{"compound": "amorphous InGaZnO4 of low density (5.24 g/cm³)", "system": "Ga atom (neighbours O at 1.83, 1.84 and 1.89 Å; H at 1.59 Å; nearest metal Zn at 3.09 Å; 1.59 Å from the defect) at an O vacancy holding one H (charge -1; as H on metal; the missing O was bonded to 2 In, 1 Ga and 1 Zn; nearest metals Zn at 1.8 Å, Ga at 1.9 Å, In at 2.0 Å, In at 2.6 Å and In at 3.8 Å)", "method": "r2SCAN ΔSCF", "remark": "not checked against measurements; a learned potential made the glass; it may ionize in a larger cell; metals trap two of the electrons, and in HSE06 such forms are almost never as stable as charge +1; without the cell's charged background, about 0.2 eV higher per unit of positive charge", "Ga 2p core-level binding energy shift relative to the Ga average in the defect-free film [eV]": -0.22}